r2SCAN run on [1-100]-tilt (11-22) symmetric grain boundary in hexagonal close-packed ruthenium finished: largest interstitial void radius, measured to the nearest nucleus = 2.03 Å